{"compound": "yttrium silver titanium oxide YAgTi2O6", "space_group": "Pmn2_1", "method": "DFT (PBEsol)", "calculated energy gap [eV]": 1.4}